Simulation summary

r2SCAN+rVV10 gives GaS/Sb2Te2Se bilayer a binding energy of 13.4 meV/Å², a spacing of 3.60 Å and an interface dipole of -0.0107 eV. HSE06 with r2SCAN's spin-orbit shift gives GaSe/BiOBr bilayer a calculated lower sheet's gap of 3.08 eV and a calculated upper sheet's gap of 2.98 eV. r2SCAN+rVV10 with HSE06 band edges predicts that the TiN(100)/1L ZrS3 junction (remark: the sheet didn't stay whole; this method failed a lab check: a barrier's change between two contacts, against spectra) has an electron barrier of 0.525 eV and a hole barrier of 1.50 eV. r2SCAN+rVV10 gives fcc Ag(100)/rhombohedral NaScO2(10-14) (remark: this method failed a lab check: work of separation) a work of separation of 0.659 J/m². r2SCAN+rVV10 with HSE06 band edges gives antimonene/ZrNCl bilayer (remark: this method failed a lab check: barrier for holes) a hole barrier from the lower sheet into the upper of -2.58 eV. r2SCAN+rVV10 gives Im-3m Ra(111) on Fm-3m Pd(111) a work of separation of 2.64 J/m², a shortest distance across of 2.69 Å and a contact potential of -3.05 eV. r2SCAN predicts that Ca3AsBr3 (Pm-3m) has a net magnetic moment of 0.00 μB/atom. r2SCAN+rVV10 predicts that cubic ZrN(100)/tetragonal CaO2(001), lattice match 2 (remark: this method failed a lab check: work of separation) has a work of separation of 4.63 J/m². r2SCAN+rVV10 predicts that cubic GaP(110)/cubic PbSe(110) has a work of separation of 0.451 J/m², a shortest distance across of 2.48 Å and an interface dipole of 0.842 eV. r2SCAN+rVV10 predicts that trigonal SrMg2As2(10-11)/trigonal SrZn2As2(10-11) has a work of separation of 1.25 J/m², a shortest distance across of 2.60 Å and an interface dipole of -0.711 eV. r2SCAN+rVV10 gives orthorhombic Ir3Si4(100)/hexagonal CdS(10-10) a shortest distance across of 2.13 Å and an interface dipole of -0.229 eV. r2SCAN+rVV10 with HSE06 band edges predicts that PtSeTe/BiClTe bilayer has an electron barrier from the lower sheet into the upper of 0.700 eV.